Simulation summary

We ran r2SCAN+rVV10 with HSE06 band edges on InSb-I and found that its p-type limit of E_F − E_V is -0.76 eV and its depth of the n-type pinning level below E_C is -0.76 eV.
When PdPtSe4 [P2/m] is calculated with r2SCAN+rVV10, the V/N is 20.3 A^3/atom.
We ran r2SCAN with HSE06 band edges on Li at the Cu position in chalcopyrite-type CuPN2 and found that its number of unpaired electrons (q = +1) is 1 and its number of unpaired electrons (q = 0) is 0.00.
We ran r²SCAN on the Mn2RuSn (001) surface [I-4m2, #119] (half a plane of MnSn termination above MnRu) and found that its WF is 4.31 eV.